Calculated properties

According to r²SCAN+U, PdCoSr3O5 in C2/c, #15 has a frozen-geometry energy gain of ferromagnetic over antiparallel order of -24.1 meV per magnetic atom, a shift in FM stabilisation energy relative to antiparallel order for each 1% of volume expansion of 0.33 meV per magnetic atom, a relative volume excess of the ferromagnetic state over the antiparallel spin state of 0.03 % and a ratio of local moment magnitudes in the ferromagnetic state to those in the antiferromagnetic state of 1.03.
At the r²SCAN+U level, nickel orthotellurate in R3, #146 shows a frozen-geometry energy gain of ferromagnetic over antiparallel order of -11.0 meV per magnetic atom, a shift in FM stabilisation energy relative to antiparallel order for each 1% of volume expansion of 0.18 meV per magnetic atom, a relative volume excess of the ferromagnetic state over the antiparallel spin state of 0.05 %, a ratio of local moment magnitudes in the ferromagnetic state to those in the antiferromagnetic state of 1.01, a percentage loss of antiferromagnetic stabilisation energy (vs FM) under 1% tensile volumetric strain of 1.7 % and an energy difference EFM − E_AFM at the same geometry of 11 meV per magnetic atom.